First-principles data

crystal; symmetry; method; computed band gap Eg [eV]
NaHgCl3; #62; HSE06; 3.90